NbV$_2$Sn$_6$ (#21)
functional: revTPSS
net magnetization: 0.28 Bohr magnetons per atom

MnAs2O6 (P-31m)
functional: DFT (PBEsol)
net magnetization: 0.56 Bohr magnetons per atom

KRbU$_2$O$_6$ (#225), uniaxially strained by +2% along [111]
functional: HSE06 hybrid DFT
net magnetization: 0.20 Bohr magnetons per atom

C10H14FeN4O12 (P-1), at 4 GPa
functional: r²SCAN+rVV10
net magnetization: 0.10 Bohr magnetons per atom

CaTiBr$_5$ (#15)
functional: r²SCAN+D3(BJ)
net magnetization: 0.14 Bohr magnetons per atom

FeCo$_3$Si$_2$ (#12), under 5 GPa
functional: HSE06 hybrid DFT
net magnetization: 1.17 Bohr magnetons per atom

Mn$_8$Zn (#139)
functional: r2SCAN meta-GGA
remark: doubtful
net magnetization: 0.64 Bohr magnetons per atom

MnZnGa$_4$O$_8$ (#216), under biaxial strain of -1% in the (111) plane
functional: DFT (PBEsol)
net magnetization: 0.36 Bohr magnetons per atom

TiTaO4 (Cmc21)
functional: DFT (PBEsol)
net magnetization: 0.17 Bohr magnetons per atom

mercury chromite (#141), under biaxial strain of -1% in the (100) plane
functional: r2SCAN meta-GGA
net magnetization: 0.00 Bohr magnetons per atom

lithium nitridoferrate(II) (#71)
functional: DFT (PBEsol)
net magnetization: 0.14 Bohr magnetons per atom

Hf$_4$Ru$_3$Co (#47), (001)-plane biaxial strain: +1%, cell clamped out of plane
functional: r2SCAN meta-GGA
net magnetization: 0.16 Bohr magnetons per atom

InMnGaCl$_6$ (#149), alternating spin-up and spin-down (10$\bar{1}$1) planes
functional: r²SCANh
net magnetization: 0.00 Bohr magnetons per atom

orthorhombic Al4 Co2 Ir1 Ni1 (Pmm2)
functional: optB88-vdW
net magnetization: 0.09 Bohr magnetons per atom

VSn$_2$PtS$_8$ (#164), ferromagnetic
functional: r²SCAN+rVV10
net magnetization: 0.08 Bohr magnetons per atom

ReFe4Co4Ni (P4mm)
functional: OFR2
net magnetization: 1.81 Bohr magnetons per atom

Ti$_4$CoNi$_8$Al$_3$ (#123), under 8 GPa
functional: HSEsol
net magnetization: 0.48 Bohr magnetons per atom

MnS$_6$F$_2$ (#12), under biaxial strain of -1.2% in the (010) plane
functional: r²SCAN+SOC
net magnetization: 0.56 Bohr magnetons per atom

EuCuSBr (P4/nmm)
functional: DFT (PBEsol)
net magnetization: 1.72 Bohr magnetons per atom

Ta$_4$ReWMnFe (#25)
functional: r2SCAN meta-GGA
net magnetization: 0.12 Bohr magnetons per atom

Cr$_2$S$_2$ClI (#25)
functional: DFT-LDA
net magnetization: 1.00 Bohr magnetons per atom

La$_2$NiO$_4$ (#139), (001)-plane biaxial strain: +2%, cell clamped out of plane
functional: r2SCAN meta-GGA
net magnetization: 0.29 Bohr magnetons per atom

MnCoPd2Ni8 (P-1)
functional: DFT (PBEsol)
net magnetization: 0.89 Bohr magnetons per atom

Mn3Fe3PtPd (P4mm), on the lattice of Mn3Fe3PtNi
functional: N12
remark: doubtful
net magnetization: 0.53 Bohr magnetons per atom